Simulation summary

## gaseous c-C4F8O, name: octafluorotetrahydrofuran
ωB97M-V//ωB97X-D3(BJ) results
F(2p) character of the hole left by vertical ionisation: 50 %
C(2p) character of the hole left by vertical ionisation: 31 %
O(2p) character of the hole left by vertical ionisation: 11 %
proportion of the orbital vacated on vertical ionisation lying outside the occupied shells of the free atoms: 6 %
hole-orbital RMS radius (vertical ionisation): 1.9 Å

## gaseous BiF5, name: bismuth pentafluoride
ωB97M-V//ωB97X-D3(BJ) results
F(2p) character of the hole left by vertical ionisation: 96 %
hole-orbital RMS radius (vertical ionisation): 2.1 Å

## gaseous C4F10, name: decafluorobutane
ωB97M-V//ωB97X-D3(BJ) results
F(2p) character of the hole left by vertical ionisation: 61 %
C(2p) character of the hole left by vertical ionisation: 32 %
hole-orbital RMS radius (vertical ionisation): 2.0 Å

## gaseous ZrF4(OH2), name: aquatetrafluorozirconium
ωB97M-V//ωB97X-D3(BJ) results
F(2p) character of the hole left by vertical ionisation: 59 %
O(2p) character of the hole left by vertical ionisation: 40 %
hole-orbital RMS radius (vertical ionisation): 2.0 Å

## gaseous CH3F, name: fluoromethane
ωB97M-V//ωB97X-D3(BJ) results
F(2p) character of the hole left by vertical ionisation: 55 %
H(1s) character of the hole left by vertical ionisation: 23 %
C(2p) character of the hole left by vertical ionisation: 19 %
hole-orbital RMS radius (vertical ionisation): 1.3 Å

## gaseous ZrF4, name: zirconium tetrafluoride
ωB97M-V//ωB97X-D3(BJ) results
F(2p) character of the hole left by vertical ionisation: 99 %
hole-orbital RMS radius (vertical ionisation): 1.9 Å

## gaseous CF3CHFCHF2, name: 1,1,1,2,3,3-hexafluoropropane
ωB97M-V//ωB97X-D3(BJ) results
F(2p) character of the hole left by vertical ionisation: 56 %
C(2p) character of the hole left by vertical ionisation: 30 %
H(1s) character of the hole left by vertical ionisation: 8 %
hole-orbital RMS radius (vertical ionisation): 1.8 Å

## gaseous c-C4H3F5, name: 1,1,2,2,3-pentafluorocyclobutane
ωB97M-V//ωB97X-D3(BJ) results
F(2p) character of the hole left by vertical ionisation: 49 %
C(2p) character of the hole left by vertical ionisation: 42 %
proportion of the orbital vacated on vertical ionisation lying outside the occupied shells of the free atoms: 6 %
hole-orbital RMS radius (vertical ionisation): 1.8 Å

## gaseous SiF4, name: silicon tetrafluoride
ωB97M-V//ωB97X-D3(BJ) results
F(2p) character of the hole left by vertical ionisation: 100 %
hole-orbital RMS radius (vertical ionisation): 1.7 Å

## gaseous SOF3, name: trifluorooxosulfur
ωB97M-V//ωB97X-D3(BJ) results
F(2p) character of the hole left by vertical ionisation: 40 %
S(3s) character of the hole left by vertical ionisation: 21 %
S(3p) character of the hole left by vertical ionisation: 20 %
O(2p) character of the hole left by vertical ionisation: 15 %
proportion of the orbital vacated on vertical ionisation lying outside the occupied shells of the free atoms: 4 %
hole-orbital RMS radius (vertical ionisation): 1.5 Å